tetragonal MnInSn (I4mm, #107) by TASK => D(E) averaged from about 0.2 eV below to about 0.2 eV above EF 0.458 states/eV per atom, average Fermi velocity 7.678 10⁵ m/s, spin polarization near EF -10.72 %, maximum local spin moment 3.974 μ_B
tetragonal LaCuGa2Al (I-4m2, #119) by HSE06 hybrid DFT => D(E) averaged from about 0.2 eV below to about 0.2 eV above EF 0.214 states/eV per atom
orthorhombic HfVB2 (Amm2, #38) by GGA-PBEsol => D(E) averaged from about 0.2 eV below to about 0.2 eV above EF 0.423 states/eV per atom, average Fermi velocity 3.965 10⁵ m/s, Hill-averaged shear modulus GH 182.5 GPa, Young's modulus (Voigt–Reuss–Hill average) 433.4 GPa, Drude ħω_p (rms average over x, y and z) 4.231 eV, ⟨ρλ⟩ (orientational average) 11.82 10⁻¹⁶ Ω m²
Ti2Pd2Zn2InAl (P-4m2) by r2SCAN meta-GGA => D(E) averaged from about 0.2 eV below to about 0.2 eV above EF 0.450 states/eV per atom
orthorhombic CsHg2 (Imma, #74) by AM05 => D(E) averaged from about 0.2 eV below to about 0.2 eV above EF 0.652 states/eV per atom
hexagonal BaHfAs2 (P63/mmc, #194) by WC => D(E) averaged from about 0.2 eV below to about 0.2 eV above EF 0.198 states/eV per atom
monoclinic Re2S3Te (Pm, #6) by rVV10 => D(E) averaged from about 0.2 eV below to about 0.2 eV above EF 0.323 states/eV per atom, Hill-averaged shear modulus GH 23.20 GPa, Young's modulus (Voigt–Reuss–Hill average) 60.45 GPa, Poisson's ratio from the Hill-averaged bulk and shear moduli 0.302
orthorhombic HgSbS3 (Cmc21, #36) by r2SCAN+D3(BJ) => D(E) averaged from about 0.2 eV below to about 0.2 eV above EF 0.307 states/eV per atom
tetragonal Mg3HgO4 (P4/mmm, #123) by DFT-LDA => D(E) averaged from about 0.2 eV below to about 0.2 eV above EF 0.050 states/eV per atom
Ba2N2Te (C2/m) by WC => D(E) averaged from about 0.2 eV below to about 0.2 eV above EF 0.468 states/eV per atom
tetragonal NbPt (P4/mmm, #123) by r2SCAN meta-GGA => D(E) averaged from about 0.2 eV below to about 0.2 eV above EF 0.549 states/eV per atom, average Fermi velocity 6.517 10⁵ m/s, Hill-averaged shear modulus GH 122.1 GPa, Young's modulus (Voigt–Reuss–Hill average) 315.1 GPa, elastic stiffness coefficient c11 457.2 GPa, elastic stiffness coefficient c12 98.92 GPa
tetragonal TaWRu4Rh2 (P4/mmm, #123) by GGA-PBEsol => D(E) averaged from about 0.2 eV below to about 0.2 eV above EF 0.833 states/eV per atom, Hill-averaged shear modulus GH 170.3 GPa, Young's modulus (Voigt–Reuss–Hill average) 432.9 GPa, elastic stiffness coefficient c11 571.8 GPa, elastic stiffness coefficient c12 130.3 GPa, elastic stiffness coefficient c13 243.5 GPa
cubic platinum digermanide (Fm-3m, #225) by SCAN => D(E) averaged from about 0.2 eV below to about 0.2 eV above EF 0.360 states/eV per atom, average Fermi velocity 7.782 10⁵ m/s
orthorhombic BaCu4As2 (Cmmm, #65), under 20 GPa by r2SCAN+SOC => D(E) averaged from about 0.2 eV below to about 0.2 eV above EF 0.327 states/eV per atom
Pt2Mo-type MoNi2 by WC => D(E) averaged from about 0.2 eV below to about 0.2 eV above EF 0.724 states/eV per atom, average Fermi velocity 3.814 10⁵ m/s
tetragonal Rh2CuAl3 (P4/mmm, #123) by HSE06 hybrid DFT => D(E) averaged from about 0.2 eV below to about 0.2 eV above EF 0.171 states/eV per atom
tetragonal Au2InSi3 (P-4m2, #115) by GGA-PBEsol => D(E) averaged from about 0.2 eV below to about 0.2 eV above EF 0.364 states/eV per atom, Drude ħω_p (rms average over x, y and z) 5.292 eV, free-carrier plasma energy in the ab plane 5.155 eV, unscreened plasma frequency along c 5.554 eV, ⟨ρλ⟩ (orientational average) 13.58 10⁻¹⁶ Ω m², ab-plane ρ × λ 13.93 10⁻¹⁶ Ω m²
tetragonal MgLa2Y (P4/mmm, #123) by OFR2 => D(E) averaged from about 0.2 eV below to about 0.2 eV above EF 1.270 states/eV per atom, average Fermi velocity 2.788 10⁵ m/s
tetragonal Cd2PtAg (P4/mmm, #123) by GGA-PBEsol => D(E) averaged from about 0.2 eV below to about 0.2 eV above EF 0.280 states/eV per atom, Hill-averaged shear modulus GH 37.82 GPa, Young's modulus (Voigt–Reuss–Hill average) 102.8 GPa, elastic stiffness coefficient c11 181.2 GPa, elastic stiffness coefficient c12 77.94 GPa, elastic stiffness coefficient c13 108.2 GPa
tetragonal Pb3HgSe4 (P4/mmm, #123) by GGA-PBEsol => D(E) averaged from about 0.2 eV below to about 0.2 eV above EF 0.189 states/eV per atom, Hill-averaged shear modulus GH 23.35 GPa, Young's modulus (Voigt–Reuss–Hill average) 61.43 GPa, elastic stiffness coefficient c11 83.34 GPa, elastic stiffness coefficient c12 51.54 GPa, elastic stiffness coefficient c13 29.90 GPa
cubic TiIr2Ga (Fm-3m, #225) by PBEsol+SOC => D(E) averaged from about 0.2 eV below to about 0.2 eV above EF 1.152 states/eV per atom
tetragonal CaZrIr (P4/nmm, #129) by HSE06 hybrid DFT => D(E) averaged from about 0.2 eV below to about 0.2 eV above EF 0.887 states/eV per atom
orthorhombic W5Al (Cmmm, #65) by r2SCAN meta-GGA (remark: doubtful: the average over energy may be far from the value at the Fermi level itself, and can even change the other way) => D(E) averaged from about 0.2 eV below to about 0.2 eV above EF 0.764 states/eV per atom
tetragonal PtAg3Zn4 (P4/mmm, #123) by r2SCAN-L => D(E) averaged from about 0.2 eV below to about 0.2 eV above EF 0.287 states/eV per atom